| Formula | System | Functional | Remark | Result |
|---|---|---|---|---|
| hexagonal NiSb (10-10)/hexagonal Y$_5$Si$_3$ (10-10) | - | r2SCAN+rVV10 | - | W$_{sep}$ 2.26 J/m^2; shortest interatomic distance across the interface 2.74 angstrom; Φ(NiSb) − Φ(Y$_5$Si$_3$) 1.79 eV |
| ZrSi(001)/Si(111) interface with B substituted for Si | 1.95 x 10^14 cm^-2 | HSE | a nearly equal site gives another shift; the contact is strongly strained; the reference site may not be converged; a lone dopant may differ; an idealized interface; the same calculation in r2SCAN failed its lab check | ΔE$_{seg}$ (bulk Si → interface) -0.86 eV; E(solute at interface) − E(solute in bulk ZrSi) -0.58 eV; transfer energy from bulk Si to bulk ZrSi -0.28 eV |
| Au(001) on Si-ended La2SiO5(010) (X1 oxyorthosilicate structure) | - | r2SCAN+rVV10 with HSE06 band edges | - | Schottky barrier Φ$_n$ 3.00 eV |
| cubic LaH$_2$ (111)/cubic RuAl (110) | - | r2SCAN+rVV10 | - | W$_{sep}$ 2.62 J/m^2; shortest interatomic distance across the interface 1.70 angstrom; Φ(LaH$_2$) − Φ(RuAl) -2.23 eV |
| NbPd3 on SiGe(110) | - | r²SCAN | - | γ$_{int}$ 0.11 J/m^2 |
| orthorhombic SrSi$_6$N$_8$ (010)/orthorhombic Zn$_2$PN$_3$ (100) | - | r2SCAN+rVV10 | - | W$_{sep}$ 1.21 J/m^2; shortest interatomic distance across the interface 1.85 angstrom; interface dipole barrier 0.66 eV |
| TaPt$_2$/GaN (10-10) | - | r²SCAN | - | γ$_{int}$ 1.73 J/m^2 |
| Ti$_3$Si electrode on a-ZrO$_2$ | - | r²SCAN | a learned potential made the glass | vacuum work function of the electrode cleaved from the insulator 3.508 eV; W$_{sep}$ (unrelaxed) 4.090 J/m^2 |
| Ir (001)/FeSi-structured CoSi (001) interface | - | r2SCAN+rVV10 | this method failed its lab check | W$_{sep}$ 4.77 J/m^2; W$_{ad}$ (capped at 2γ_metal) 4.77 J/m^2; wetting angle θ 70 deg |
| Pt$_2$Si/Si (111), with segregated Sb | - | r2SCAN with HSE06 band edges | this method failed its lab check | Schottky barrier Φ$_n$ 0.48 eV; Schottky barrier Φ$_p$ 0.64 eV |
| cubic RbH (100)/cubic BN (110) | - | r2SCAN+rVV10 | - | W$_{sep}$ 0.77 J/m^2; shortest interatomic distance across the interface 1.23 angstrom; interface dipole barrier -2.70 eV |
| Y$_3$Si$_5$(0001)/Si(111) interface with Bi substituted for Si | 0.65 x 10^14 cm^-2 | r²SCAN | the Fermi level reaches a band edge; an idealized interface; this method failed its lab check | n-SBH shift relative to the undoped interface -0.04 eV |
| Pt/AlSb (001) | - | r²SCAN | - | γ$_{int}$ -2.98 J/m^2 |
| monoclinic HfZrO$_4$ (001) [ferroelectric hafnia (100)]/cubic Lu$_2$O$_3$ (100) heterointerface | - | r2SCAN+rVV10 with HSE06 band edges | - | hole barrier from HfZrO$_4$ into Lu$_2$O$_3$ -0.78 eV; electron barrier from Lu$_2$O$_3$ into HfZrO$_4$ -0.77 eV |
| P4/mmm Sr2Nb5O9(001) on P42/mnm MgF2(100) | - | r2SCAN+rVV10 with HSE06 band edges | this method failed a lab check: a barrier's change between two metals on one substrate | Schottky barrier Φ$_n$ 0.77 eV; Schottky barrier Φ$_p$ 8.86 eV |
| Au (111)/lithium metasilicate-structured Li$_2$SiO$_3$ (100) interface | - | r2SCAN+rVV10 with HSE06 band edges | - | Schottky barrier Φ$_n$ 4.40 eV |
| hexagonal Zr (0001)/orthorhombic As$_2$O$_5$ (101) | - | r2SCAN+rVV10 | - | shortest interatomic distance across the interface 2.00 angstrom; interface dipole barrier -1.49 eV |
| Sb in place of Si at the interface of HfSi2(010) on Si(001) | 1.69×10¹⁴ per cm² | r²SCAN | the contact is strongly strained; an idealized interface; this method failed its lab check | ΔE vs. main interface site (Si site, 3rd atomic layer of HfSi$_2$) 0.23 eV; energy for Si-site substitution in the HfSi$_2$ interior with respect to the main interfacial site -0.14 eV |
| Cu3Au(111) on RuO2(110) (rutile structure) | - | r2SCAN+rVV10 | - | W$_{sep}$ 1.71 J/m^2; W$_{ad}$ (capped at 2γ_metal) 1.71 J/m^2; wetting angle θ 87 deg; equilibrium interface separation d$_{eq}$ 1.40 angstrom |
| a-Tm$_{0.7}$La$_{0.3}$O$_{1.5}$/GaN interface | - | r2SCAN with hybrid band edges | a learned potential made the glass; this method failed a lab check: barrier for electrons; 4f levels left out | CBO (Tm$_{0.7}$La$_{0.3}$O$_{1.5}$ minus GaN) 1.441 eV |
| GaTe monolayer on a WSi$_2$ (110) electrode | - | r2SCAN+rVV10 with HSE06 band edges | this method failed a lab check: a barrier's change between two contacts, against spectra | Schottky barrier Φ$_n$ 0.459 eV; Schottky barrier Φ$_p$ 1.663 eV |
| hexagonal Mg (0001)/hexagonal NbN (10-11) | - | r2SCAN+rVV10 | - | W$_{sep}$ 2.32 J/m^2; shortest interatomic distance across the interface 2.42 angstrom; Φ(Mg) − Φ(NbN) 0.20 eV |
| Fd-3m ZrMo2(100) on I4/mmm Sr2TiO4(001) | - | r2SCAN+rVV10 | this method failed a lab check: work of separation | W$_{sep}$ 1.86 J/m^2 |
| a-Zr$_{0.6}$Ta$_{0.4}$O$_{2.2}$/GaAs interface | - | r²SCAN | a learned potential made the glass; this method failed its lab check | volumetric mass density of the gate dielectric 6.097 g cm⁻³; electronic dielectric constant of the gate insulator 4.300 |